DFT results

Within DFT-r2SCAN, Ga3InLa3 (C2/m) is found to have a V_zz(In) of -5.07 ×10²¹ V/m², a η_Q(In) of 0.38, a size of the In NMR quadrupolar coupling C_Q of 94.6 MHz and a max. NQR freq. (In) of 15.6 MHz.
Within DFT-r2SCAN, BrCo2La2 (P-6m2) is found to have a V_zz(La) of -1.72 ×10²¹ V/m², a η_Q(La) of 0.00, a size of the La NMR quadrupolar coupling C_Q of 8.56 MHz, a max. NQR freq. (La) of 1.83 MHz, a V_zz(Br) of 4.57 ×10²¹ V/m² and a η_Q(Br) of 0.00.